DFT results

TaGe in Pnma
functional: r²SCAN
shear modulus of elasticity: 54 GPa
Young's modulus: 148 GPa

Ni4Ca3B4N3 in I4/mmm
functional: r²SCAN
shear modulus of elasticity: 84 GPa
Young's modulus: 212 GPa

Sr3Bi4 in Cmcm
functional: r²SCAN
shear modulus of elasticity: 16 GPa
Young's modulus: 42 GPa

Zn2Au3Y in Pnma
functional: r²SCAN
shear modulus of elasticity: 28 GPa
Young's modulus: 76 GPa

thoreaulite (Ta2SnO6)
functional: r²SCAN
shear modulus of elasticity: 71 GPa
Young's modulus: 180 GPa

RuNi3Sc4 in P4/mmm
functional: r²SCAN
shear modulus of elasticity: 52 GPa
Young's modulus: 137 GPa

perovskite FeSrO3
functional: r2SCAN+U
shear modulus of elasticity: 103 GPa
Young's modulus: 255 GPa

Cu2BaSb2 in P4/nmm
functional: r²SCAN
shear modulus of elasticity: 31 GPa
Young's modulus: 79 GPa

Ru2HfSc in Fm-3m
functional: r2SCAN+rVV10
shear modulus of elasticity: 91 GPa
Young's modulus: 236 GPa

BiHg8 in C2/m
functional: r2SCAN+rVV10
shear modulus of elasticity: 6 GPa
Young's modulus: 17 GPa

Hg2PbI6 in C2/m
functional: r2SCAN+rVV10
shear modulus of elasticity: 5 GPa
Young's modulus: 13 GPa

monoclinic WO3 in P21/c
functional: r2SCAN+rVV10
shear modulus of elasticity: 38 GPa
Young's modulus: 90 GPa